ScIrH₃ [No. 164] was studied in the RPA on a reaction (on r2SCAN's orbitals), where its mean energy to give off all its H2 by the RPA equals -0.17 eV per molecule.